compound & space group & system & functional & remark & E$_f$ [eV] \\
\hline
Cu$_2$LaO$_4$ & I4$_1$/a, no. 88 & neutral copper vacancy, supercell size: 28 atoms, reference: pure elements & MACE-MPA-0 (machine-learned potential) & - & 2.56 \\
Ni$_4$ZrHf$_2$Sb$_4$ & I$\bar{4}$2m, no. 121 & neutral interstitial antimony, supercell size: 33 atoms, reference: pure elements & r²SCAN & - & 2.28 \\
IrLaSr & P3m1, no. 156 & neutral iridium vacancy, supercell size: 27 atoms, reference: pure elements & PET-MAD-S 1.6 (machine-learned potential) & - & 0.72 \\
SnLa$_5$Ge$_2$ & Fmmm, no. 69 & neutral lanthanum vacancy (14-fold site), supercell size: 32 atoms, reference: pure elements & r²SCAN & - & 1.26 \\
GaInPSb & Pmm2, no. 25 & neutral indium-on-antimony antisite (next to 4 In), supercell size: 32 atoms, reference: pure elements & MS1 & doubtful: it includes the strain energy of another functional's geometry & 0.77 \\
Nb5W3 & P4/mmm & neutral W vacancy (site 1 of 2), 32-atom cell, Nb-rich & GGA-PBEsol & - & 2.80 \\
Sc3ZnO & Pm-3m & neutral Sc vacancy, 40-atom cell, from the pure elements & optPBE-vdW & - & 1.56 \\
Ga5AlP6 & Pmm2 & neutral Al-on-P antisite (site 2 of 4), 24-atom cell, from the pure elements & optB86b-vdW & doubtful: it includes the strain energy of another functional's geometry & 2.85 \\
Co$_3$Ti$_5$ & P6$_3$/mcm, no. 193 & neutral titanium vacancy (8-fold site), 32-atom supercell, Co-rich conditions & MACE-MPA-0 (machine-learned potential) & - & 1.21 \\
TiPt6Sn & P4/mmm & neutral Ti vacancy, 32-atom cell, from the pure elements & HSE & doubtful: it includes the strain energy of another functional's geometry & 4.62 \\
ordered In$_{0.75}$Al$_{0.25}$Sb & Pm, no. 6 & neutral aluminum vacancy, supercell size: 32 atoms, reference: pure elements & GGA-PBEsol & - & 2.12 \\
VZrO$_4$F & C2/m, no. 12 & neutral fluorine vacancy, supercell size: 28 atoms, reference: pure elements & MS-B86bl & doubtful: it includes the strain energy of another functional's geometry & 3.56 \\
SnCdKCs & Amm2, no. 38 & neutral interstitial cesium, supercell size: 32 atoms, reference: pure elements & GGA-PBEsol & - & 0.65 \\
Al$_2$Ga$_4$InAs$_7$ & R3m, no. 160 & neutral aluminum-on-gallium antisite (site 4 of 4), supercell size: 42 atoms, reference: pure elements & GGA-PBEsol & - & -0.24 \\
SnPd$_{12}$Sc$_3$ & P4/mmm, no. 123 & neutral scandium vacancy (site 2 of 2), supercell size: 32 atoms, reference: pure elements & r²SCAN & - & 5.14 \\
GaNiRuMg & F$\bar{4}$3m, no. 216 & neutral nickel-on-magnesium antisite, supercell size: 32 atoms, reference: pure elements & MACE-MPA-0 (machine-learned potential) & - & 0.48 \\
GaTa$_3$C$_2$ & P6$_3$/mmc, no. 194 & neutral carbon vacancy, supercell size: 48 atoms, reference: pure elements & GGA-PBEsol & - & 1.87 \\
SnAgAu$_2$ & P4/mmm, no. 123 & neutral gold-on-silver antisite, supercell size: 32 atoms, reference: pure elements & HSE & doubtful: it includes the strain energy of another functional's geometry & 0.04 \\
Pt$_6$CrSb & P4/mmm, no. 123 & neutral chromium vacancy, supercell size: 32 atoms, reference: pure elements & r²SCAN & - & 1.52 \\
WGaInO$_6$ & P$\bar{4}$2$_1$m, no. 113 & neutral tungsten vacancy, supercell size: 36 atoms, reference: pure elements & HSE & doubtful: it includes the strain energy of another functional's geometry & 17.27 \\
Cu$_3$AgPt & I4mm, no. 107 & neutral silver-on-platinum antisite, supercell size: 25 atoms, reference: pure elements & GGA-PBEsol & - & 0.19 \\
Pd2AuSnSb & P3m1 & neutral Sb vacancy, 30-atom cell, from the pure elements & HSE & doubtful: it includes the strain energy of another functional's geometry & 1.31 \\
Sn$_2$SrCs$_2$Se$_4$ & C2/m, no. 12 & neutral tin-on-selenium antisite (7-fold site), supercell size: 27 atoms, reference: pure elements & LDA & doubtful: it includes the strain energy of another functional's geometry & 3.27 \\
BiInMg & F$\bar{4}$3m, no. 216 & neutral indium vacancy, supercell size: 24 atoms, reference: pure elements & MACE-MPA-0+D3(BJ) (machine-learned potential) & - & -0.16 \\